Calculated properties

1. C10H12ClNO2 (P-1): r2SCAN+rVV10 minimum H–N interatomic distance 1.01 Å, minimum C–H interatomic distance 1.08 Å, minimum C–O interatomic distance 1.22 Å, minimum C–N interatomic distance 1.37 Å, NN C–C separation 1.38 Å, minimum C–Cl interatomic distance 1.74 Å
2. NiPd3Au4 (I4/mmm): DFT-r2SCAN resistivity–mean free path product along the worst axis 18.5 ×10⁻¹⁶ Ω m²
3. trigonal MgHf3Co8 (P3m1): DFT-r2SCAN resistivity–mean free path product along the worst axis 15.1 ×10⁻¹⁶ Ω m², charge-current spin polarization Pj 36 %
4. La2Cu2O5 (Pbam): r2SCAN shifted to the HSE06 gap threshold energy for direct absorption of 1 per micrometer 3.27 eV, calculated optical absorption onset relative to Eg 0.19 eV, threshold energy for direct absorption of 10 per micrometer 3.37 eV, direct contribution to the absorption coefficient at 589 nm 0.00 per μm, photovoltaic efficiency limit of a 0.5 μm film from direct optical transitions 2.3 %
5. CoPdBr4 (C2/c): r2SCAN+U+rVV10 shifted to the HSE06 gap calculated optical absorption onset relative to Eg 0.24 eV, threshold energy for direct absorption of 10 per micrometer 3.14 eV, direct contribution to the absorption coefficient at 589 nm 0.00 per μm, photovoltaic efficiency limit of a 0.5 μm film from direct optical transitions 11.6 %
6. alpha-YSF: r2SCAN shifted to the HSE06 gap calculated optical absorption onset relative to Eg 0.41 eV, threshold energy for direct absorption of 10 per micrometer 4.11 eV, direct contribution to the absorption coefficient at 589 nm 0.00 per μm, photovoltaic efficiency limit of a 0.5 μm film from direct optical transitions 8.8 %
7. hexagonal TiRh3 (P63/mmc): DFT-r2SCAN average Bader charge of Ti 1.56 e, average Bader charge of Rh -0.52 e
8. monoclinic Co2PdBr6 (C2/c): r2SCAN+U+rVV10 atomic volume 27.1 Å³/atom
9. orthorhombic La2Ge2Bi (Cmmm): r2SCAN+rVV10 color coordinate L* 77, CIELAB a* 0.00, b* coordinate in CIELAB colour space 2, C*ab 2
10. monoclinic CsNaGe2Cl6 (C2/c): r2SCAN+rVV10 average Bader volume of Cs 38.6 Å3, average Bader volume of Na 10.4 Å3, average Bader volume of Ge 22.0 Å3, average Bader volume of Cl 33.5 Å3
11. Mn2HfTaO8 (Cmmm): r2SCAN+U density of states at the Fermi level with spin-orbit coupling 0.15 per eV per atom
12. orthorhombic ScNbB4 (Immm): DFT-r2SCAN imaginary part of the dielectric constant due to interband transitions at 3 eV 12, imaginary part of the dielectric constant due to interband transitions at 5 eV 9.4